DFT results

crystal & space group & functional & result \\
\hline
La2Pt6ZnB & R-3m, rhombohedral & r²SCAN & lanthanum electric field gradient (Vzz) 3.33 ×10²¹ V/m²; La quadrupolar asymmetry parameter ηQ 0.00; magnitude of the La quadrupole coupling constant 16.6 MHz; highest pure quadrupole resonance frequency of lanthanum 3.55 MHz; zinc electric field gradient (Vzz) -10.0 ×10²¹ V/m²; Zn quadrupolar asymmetry parameter ηQ 0.00 \\
V2CrCoIr2Al2 & P-4m2 & r²SCAN & NN Co–Al separation 2.54 angstrom; NN Ir–Al separation 2.54 angstrom; NN V–Cr separation 2.56 angstrom; NN V–Ir separation 2.56 angstrom \\
AuGa5 & C2/m, monoclinic & r²SCAN & DOS at the Fermi level 0.30 per eV per atom \\
NdPdTl & P-62m, hexagonal & r²SCAN & 400–700 nm absorption cross section per volume of a sphere in water in the small-particle limit 14 μm²/μm³; 700–1350 nm absorption cross section per volume of a sphere in water in the small-particle limit 5.8 μm²/μm³ \\
Sr3Mg2Al9 & Immm, orthorhombic & r²SCAN & product of resistivity and electron mean free path along the least favourable axis 27.7 ×10⁻¹⁶ Ω m² \\
Sc4PdAu2Zn & R-3m, rhombohedral & r²SCAN & product of resistivity and electron mean free path along the least favourable axis 15.6 ×10⁻¹⁶ Ω m² \\
Mn2Si4O11 & P-1, triclinic & r2SCAN+U & me* 11.00 m₀ \\
C8H5LiO4 & P21/c & r2SCAN+rVV10 & H 1s PDOS per atom integrated over occupied states 0.6; centre of gravity of the occupied H 1s states with respect to the top of the valence band -5.65 eV; C 2p PDOS per atom integrated over occupied states 2.6; centre of gravity of the occupied C 2p states with respect to the top of the valence band -4.57 eV; O 2p PDOS per atom integrated over occupied states 4.8; centre of gravity of the occupied O 2p states with respect to the top of the valence band -3.44 eV \\
Bi3ScO6 & R-3, rhombohedral & r2SCAN + SOC & magnitude of the valence-band spin splitting 0.00 meV; α (VB spin splitting) 0.00 eV Å; spin-orbit-induced spin splitting in the conduction band 0.00 meV; spin-splitting strength α in the conduction band 0.00 eV Å \\
SrGaTaO5 & C2/c, monoclinic & r2SCAN shifted to the HSE06 gap & direct-transition absorption onset at α = 1 × 10⁴ cm⁻¹ 5.62 eV; theoretical blueshift of the absorption onset from the bandgap 0.37 eV; direct-transition absorption onset at α = 10 × 10⁴ cm⁻¹ 6.03 eV; α_direct at λ = 589 nm 0.00 per μm; η_max of an ideal 0.5 μm thick solar cell (direct transitions only) 0.0 % \\
BaRhSb & P213, cubic & r2SCAN+rVV10 & ε1 at 633 nm 0.46; imaginary part of the relative permittivity at 633 nm 19 \\
RhI3 & C2/m, monoclinic & r2SCAN+rVV10 shifted to the HSE06 gap & long-wavelength refractive index 2.86; optical dielectric constant 8.19; refractive index at 589 nm 3.74; optical birefringence (λ → ∞) 0.231; birefringence value (Δn) at λ = 589 nm 0.503; direct-transition absorption onset at α = 1 × 10⁴ cm⁻¹ 2.03 eV \\